| compound | space group | case | method | remark | minimum resonant phonon-scattering frequency, sharp or broad, from the phase shifts δ(ω) [THz] |
|---|---|---|---|---|---|
| α-aluminum oxide | R-3c | substitutional Pt impurity at the Al site, charge -3, Pt relaxed off the site | HSE06 (partly with r2SCAN force constants) + T-matrix | not checked against measurements; the defect's scattering is probably a little low; a charged defect's resonance can depend on the cell's size | 2.6 |
| monoclinic hafnia | - | substitutional Co impurity at the Hf site, charge -2, 3 unpaired electrons | HSE06 (partly with r2SCAN force constants) + T-matrix | not checked against measurements; the defect's scattering is probably a little low; a charged defect's resonance can depend on the cell's size; leaves out scattering by the defect's spin or reorientation; the host's anharmonic force constants fit less well than usual | 4.3 |
| bixbyite In2O3 | Ia-3 | interstitial N, charge +3 | HSE06 (partly with r2SCAN force constants) + T-matrix | not checked against measurements; the defect's scattering is probably a little low; a charged defect's resonance can depend on the cell's size; rough, as an atom is too loosely held to be harmonic | 2.5 |
| aluminum nitride | - | substitutional Cr impurity at the Al site, charge -1, 4 unpaired electrons | PBEsol (partly with r2SCAN force constants) + T-matrix | not checked against measurements; the defect's scattering is probably a little low; a charged defect's resonance can depend on the cell's size; leaves out scattering by the defect's spin or reorientation; sensitive to a small gap between the defect's levels | 3.1 |
| 3C-silicon carbide | F-43m | substitutional Be impurity at the C site, neutral, 2 unpaired electrons | r2SCAN + T-matrix | not checked against measurements; leaves out scattering by the defect's spin or reorientation | 4.9 |
| monoclinic gallium(III) oxide | - | substitutional Pb impurity at the Ga site, octahedral Ga site, charge +1 | PBEsol (partly with r2SCAN force constants) + T-matrix | not checked against measurements; the defect's scattering is probably a little low; a charged defect's resonance can depend on the cell's size | 2.1 |
| gallium(III) arsenide | - | substitutional Y impurity at the Ga site, neutral | r2SCAN + T-matrix | not checked against measurements | 1.5 |
| carbon | Fd-3m | substitutional Er, charge -1 | PBEsol (partly with r2SCAN force constants) + T-matrix | not checked against measurements; from a small supercell, whose images affect the defect strongly | 2.7 |
| wurtzite InN | P63mc | vacancy on N's site, charge +3 | PBEsol (partly with r2SCAN force constants) + T-matrix | not checked against measurements; the defect's scattering is probably a little low; a charged defect's resonance can depend on the cell's size; the host's gap nearly or wholly closes in this functional; a lower structure may have been missed; this charge state may not be the stable one | 1.7 |
| indium gallium zinc oxide | R3m | substitutional Fe impurity at the In site, ordered model, charge +2, 3 unpaired electrons | PBEsol (partly with r2SCAN force constants) + T-matrix | not checked against measurements; the defect's scattering is probably a little low; a charged defect's resonance can depend on the cell's size; leaves out scattering by the defect's spin or reorientation; the change in the bonds probably reaches beyond the atoms calculated; the real, disordered material conducts heat much less well | 2.3 |
| beta-silicon nitride | - | substitutional Sb impurity at the Si site, charge +1 | HSE06 (partly with r2SCAN force constants) + T-matrix | not checked against measurements; the defect's scattering is probably a little low; a charged defect's resonance can depend on the cell's size; this method makes the pure crystal's conductivity far too high | 4.4 |
| silicon | - | substitutional Ni, charge -1, 1 unpaired electron | r2SCAN + T-matrix | not checked against measurements; leaves out scattering by the defect's spin or reorientation; rough, as its electronic state depends on the k-points; sensitive to a small gap between the defect's levels | 2.1 |
| zinc blende boron phosphide | - | substitutional Cr impurity at the B site, charge +1, 2 unpaired electrons | HSE06 (partly with r2SCAN force constants) + T-matrix | not checked against measurements; leaves out scattering by the defect's spin or reorientation; from a small supercell, whose images affect the defect strongly | 3.7 |
| indium(III) phosphide | - | substitutional W impurity at the In site, neutral, 1 unpaired electron | HSE06 (partly with r2SCAN force constants) + T-matrix | not checked against measurements; leaves out scattering by the defect's spin or reorientation; from a small supercell, whose images affect the defect strongly | 3.0 |
| cubic aluminium phosphide | - | substitutional Zn impurity at the Al site, charge -1 | r2SCAN + T-matrix | not checked against measurements; the defect's scattering is probably a little low; a charged defect's resonance can depend on the cell's size | 3.1 |
| germanium | - | substitutional Co, neutral, 1 unpaired electron | HSE06 (partly with r2SCAN force constants) + T-matrix | not checked against measurements; leaves out scattering by the defect's spin or reorientation; from a small supercell, whose images affect the defect strongly | 1.8 |
| rutile SnO2 | P42/mnm | Y on Sn's site, charge -1 | PBEsol (partly with r2SCAN force constants) + T-matrix | not checked against measurements; the defect's scattering is probably a little low; a charged defect's resonance can depend on the cell's size | 2.2 |
| zinc blende Ge0.5Si0.5 | F-43m | Au interstitial defect, ordered model, charge +1 | r2SCAN + T-matrix | not checked against measurements; the real, disordered material conducts heat much less well; rough, as an atom is too loosely held to be harmonic | 1.0 |
| MgO | Fm-3m | Sb on Mg's site, charge -1 | r2SCAN + T-matrix | not checked against measurements; the defect's scattering is probably a little low; a charged defect's resonance can depend on the cell's size | 2.1 |
| gallium antimonide | - | substitutional H impurity at the Sb site, neutral, H relaxed off the site, like an interstitial beside a vacancy | PBEsol (partly with r2SCAN force constants) + T-matrix | not checked against measurements; from a small supercell, whose images affect the defect strongly; the host's gap nearly or wholly closes in this functional; rough, as an atom is too loosely held to be harmonic | 0.91 |
| argutite (germania) | - | substitutional W impurity at the Ge site, charge +1, 1 unpaired electron | r2SCAN + T-matrix | not checked against measurements; the defect's scattering is probably a little low; a charged defect's resonance can depend on the cell's size; leaves out scattering by the defect's spin or reorientation | 3.7 |
| boron nitride | F-43m | substitutional Ga impurity at the B site, neutral | HSE06 (partly with r2SCAN force constants) + T-matrix | not checked against measurements | 7.4 |
| zinc(II) oxide | - | substitutional Ba impurity at the Zn site, neutral | r2SCAN + T-matrix | not checked against measurements | 1.6 |
| aluminum antimonide | - | substitutional Si impurity at the Sb site, charge -1 | r2SCAN + T-matrix | not checked against measurements; the defect's scattering is probably a little low; a charged defect's resonance can depend on the cell's size | 3.1 |